Computed values

r²SCAN+rVV10 predicts that Hf-substitutional Mn in freestanding ML 1T-HfS2 (remark: such values missed their lab check) has a (2+/0) CTL above the VBM of -0.54 eV, a (2+/0) CTL below the CBM of 2.17 eV and a Fermi-level position of the +2/0 charge-state transition, with the vacuum level as zero of -7.25 eV.

rev-vdW-DF2 gives H-adatom-decorated Re_W in isolated 1L 2H-WSe2 (remark: the same atoms are lower as another defect; such values missed their lab check) a (2+/+) CTL above the VBM of -0.32 eV, a (2+/+) CTL below the CBM of 1.92 eV, a Fermi-level position of the +2/+1 charge-state transition, with the vacuum level as zero of -5.63 eV, a (+/0) CTL above the VBM of 0.10 eV, a (+/0) CTL below the CBM of 1.50 eV and a Fermi-level position of the +1/0 charge-state transition, with the vacuum level as zero of -5.22 eV.

HSE gives a nearest-neighbor H_i–Va_O pair in alpha-Al2O3 (R-3c, no. 167) (in its lowest form at each charge) (remark: not checked against measurements) a (−/3−) CTL above the VBM of 7.80 eV, a pressure coefficient of ε(-1/-3) − E_V of 36 meV/GPa and a pressure coefficient of the (-1/-3) transition level relative to the conduction band, as depth below the CBM of 15 meV/GPa.

HSE predicts that substitutional defect Hf_Mo in an unsupported 2H-MoSe2 sheet one monolayer thick (remark: such values missed their lab check) has a (+/0) CTL above the VBM of -0.01 eV, a (+/0) CTL below the CBM of 1.98 eV, a Fermi-level position of the +1/0 charge-state transition, with the vacuum level as zero of -5.73 eV, a (0/−) CTL above the VBM of 0.76 eV, a (0/−) CTL below the CBM of 1.21 eV and a Fermi-level position of the 0/-1 charge-state transition, with the vacuum level as zero of -4.96 eV.

r²SCAN+rVV10 + SOC gives Se-substitutional Hf in freestanding ML 1T-HfSe2 (remark: the same atoms are lower as another defect; such values missed their lab check) a (+/0) CTL above the VBM of 0.53 eV, a (+/0) CTL below the CBM of 0.25 eV, a Fermi-level position of the +1/0 charge-state transition, with the vacuum level as zero of -5.18 eV, a (0/−) CTL above the VBM of 0.86 eV, a (0/−) CTL below the CBM of -0.08 eV and a Fermi-level position of the 0/-1 charge-state transition, with the vacuum level as zero of -4.85 eV.

HSE predicts that substitutional vanadium (V_Mo) in free-standing ML 2H-MoS2 at 2% tensile biaxial strain (remark: the carrier is lower when delocalised; such values missed their lab check) has a (+/0) CTL above the VBM of -0.31 eV, a (+/0) CTL below the CBM of 2.06 eV and a Fermi-level position of the +1/0 charge-state transition, with the vacuum level as zero of -6.58 eV.

r²SCAN gives Rh on Ga's site in wurtzite GaN (P63mc) (net spin 0 μB at charge +2 and 1 μB at charge +1) (remark: this method missed its lab check) a (2+/+) CTL above the VBM of 0.52 eV and a (2+/+) CTL below the CBM of 1.85 eV.

r²SCAN predicts that a nearest-neighbor Va_C–Va_C pair in 4H-SiC (on the hexagonal site of C and the quasi-cubic site of C, net spin 0 μB at charge +2 and 1 μB at charge +1) (remark: this method missed its lab check) has a (2+/+) CTL above the VBM of 0.86 eV and a (2+/+) CTL below the CBM of 1.75 eV.

r²SCAN+rVV10 + SOC gives an adatom of Au on free-standing monolayer 1T-ZrS2 (remark: depends on the cell's size; such values missed their lab check) a (0/−) CTL above the VBM of 1.60 eV, a (0/−) CTL below the CBM of -0.11 eV and a Fermi-level position of the 0/-1 charge-state transition, with the vacuum level as zero of -5.15 eV.

DD-RSH-CAM predicts that an Al_Ti center in rhombohedral BaTiO3 (remark: this method missed its lab check) has a (+/−) CTL above the VBM of 1.67 eV and a (+/−) CTL below the CBM of 3.63 eV.

In experiments on InAs (F-43m), the defect level above the valence band is 14 meV, or 0.014 eV (for Ge, acceptor, As site) and the defect level above the valence band is 0.014 eV (for Ge, acceptor). r²SCAN+rVV10 with HSE06 band edges gives a Ge_As center in InAs (remark: spin-orbit coupling matters here, and is left out; may be too deep; only probably shallow; this method missed its lab check) a (0/−) CTL above the VBM of 0.12 eV and a (0/−) CTL below the CBM of 0.31 eV.

DD-RSH-CAM predicts that Bi on Zr's site in ZrO2 (P42/nmc) (remark: spin-orbit coupling matters here, and is left out; this method missed its lab check) has a (+/−) CTL above the VBM of 2.79 eV and a (+/−) CTL below the CBM of 3.88 eV.

DD-RSH-CAM gives a B_i center in rutile (TiO2) (remark: a lower state may be missing; this method missed its lab check) a (3+/2+) CTL above the VBM of 3.37 eV and a (3+/2+) CTL below the CBM of 0.70 eV.

DD-RSH-CAM predicts that Si on O's site in rutile GeO2 (P42/mnm) (remark: the host's gap may be too wide) has a (4+/2+) CTL above the VBM of 3.44 eV, a (4+/2+) CTL below the CBM of 1.79 eV, a (2+/0) CTL above the VBM of 4.39 eV and a (2+/0) CTL below the CBM of 0.85 eV.

r²SCAN+rVV10 + SOC gives O2_S in free-standing monolayer 1T-PtS2 (remark: such values missed their lab check) a (+/0) CTL above the VBM of -0.32 eV, a (+/0) CTL below the CBM of 2.34 eV, a Fermi-level position of the +1/0 charge-state transition, with the vacuum level as zero of -6.92 eV, a (0/−) CTL above the VBM of 2.27 eV, a (0/−) CTL below the CBM of -0.26 eV and a Fermi-level position of the 0/-1 charge-state transition, with the vacuum level as zero of -4.33 eV.

DD-RSH-CAM predicts that a N_O center in m-HfO2 (on the 4e site with 3 Hf + 1 O neighbours at a mean 2.19 Å) (remark: an unsure finite-size correction; the carriers may be the host's own; a charge may not be stable; this method missed its lab check) has a (5+/4+) CTL above the VBM of 0.97 eV and a (5+/4+) CTL below the CBM of 5.82 eV.

HSE gives a nearest-neighbor O_i–P_Si pair in beta-Si3N4 (in its lowest form at each charge) (remark: not checked against measurements) a (0/−) CTL above the VBM of 1.62 eV, a pressure coefficient of ε(0/-1) − E_V of 0 meV/GPa and a pressure coefficient of the (0/-1) transition level relative to the conduction band, as depth below the CBM of 14 meV/GPa.

r²SCAN predicts that iridium interstitial in amorphous Al2O3 (mean over cells' lowest sites) (remark: not checked against measurements; a learned potential made the glass) has a (3+/2+) CTL above the VBM of 0.94 eV, a (2+/+) CTL above the VBM of 1.49 eV, a (+/0) CTL above the VBM of 2.51 eV and a (0/−) CTL above the VBM of 2.54 eV.

DD-r²SCAN predicts that Ti on Hf's site in HfSiO4 (I41/amd) (in its lowest form at each charge) (remark: not checked against measurements) has a (0/−) CTL above the VBM of 4.34 eV, a pressure coefficient of ε(0/-1) − E_V of 39 meV/GPa and a pressure coefficient of the (0/-1) transition level relative to the conduction band, as depth below the CBM of -15 meV/GPa.

HSE predicts that a P_O center in B-Ta2O5 (C2/c, no. 15) (on the 8f site with 2 Ta neighbours at a mean 1.92 Å) (remark: the host's gap is unsure; not checked against measurements) has a (5+/3+) CTL above the VBM of 3.24 eV, a (5+/3+) CTL below the CBM of 1.52 eV, a (3+/−) CTL above the VBM of 3.80 eV and a (3+/−) CTL below the CBM of 0.96 eV.

G0W0@r²SCAN + r²SCAN relaxation energies gives a W_i center in ordered Hf0.5Zr0.5O2 (P-1, no. 2) (an ordered alloy) (remark: a lower state may be missing; spin-orbit coupling matters here, and is left out; less sure for a partly filled d or f shell; the host's gap may be too narrow; not converged with the cell's size; not checked against measurements) a (3+/2+) CTL above the VBM of 3.12 eV, a (2+/+) CTL above the VBM of 3.94 eV and a (+/0) CTL above the VBM of 4.19 eV.

r²SCAN with HSE06 band edges + a polaron self-interaction correction predicts that an As_Ta center in ferroelectric LiTaO3 (remark: the host's gap is unsure; the carriers probably lie mostly on the host's atoms) has a (+/0) CTL above the VBM of 1.20 eV and a (+/0) CTL below the CBM of 4.24 eV.

DD-RSH-CAM gives a Zn_i center in alpha-quartz SiO2 (remark: a lower state may be missing; the host's gap may be too wide; this method missed its lab check) a (2+/+) CTL above the VBM of 6.89 eV, a (2+/+) CTL below the CBM of 4.04 eV, a (+/0) CTL above the VBM of 7.19 eV, a (+/0) CTL below the CBM of 3.74 eV, a (0/2−) CTL above the VBM of 9.21 eV and a (0/2−) CTL below the CBM of 1.72 eV.

r²SCAN+rVV10 predicts that Si interstitial impurity inside a free-standing trigonal-prismatic (2H) WS2 monolayer (remark: the same atoms are lower as another defect; such values missed their lab check) has a (+/0) CTL above the VBM of 0.28 eV, a (+/0) CTL below the CBM of 1.69 eV, a Fermi-level position of the +1/0 charge-state transition, with the vacuum level as zero of -5.67 eV, a (0/−) CTL above the VBM of 2.03 eV, a (0/−) CTL below the CBM of -0.05 eV and a Fermi-level position of the 0/-1 charge-state transition, with the vacuum level as zero of -3.93 eV.